Computed values

According to HSE06 + SOC, hole carriers in InAlSeS2 (space group Cmc21) has a Seebeck coefficient at 300 K (doping 1e+18 per cm³) of 609 μV/K, a Seebeck coefficient at 300 K (doping 1e+19 per cm³) of 412 μV/K, a Seebeck coefficient at 300 K (doping 1e+20 per cm³) of 222 μV/K and a Seebeck coefficient at 300 K (doping 1e+21 per cm³) of 76 μV/K.

At the HSE06 + SOC level, conduction-band electrons in Cd2(SO4)(OH)2 (space group C2/c) shows a highest power factor over relaxation time (300 K) of 2.7 ×10¹⁰ W/(m K² s), a highest power factor over relaxation time (600 K) of 7.6 ×10¹⁰ W/(m K² s) and a highest power factor over relaxation time (900 K) of 14 ×10¹⁰ W/(m K² s).